PET-OMAD-S (machine-learned potential) predicts that Cs2AgBiBr6 (Fm-3m) has a mean atomic volume of 35.0 Å³/atom.